{"compound": "InBPSb", "space_group": "No. 160", "method": "DFT-r2SCAN", "average volume per atom [Å³ per atom]": 21.9}
{"compound": "MgSnO2", "space_group": "No. 99", "method": "DFT (LDA)", "average volume per atom [Å³ per atom]": 16.7}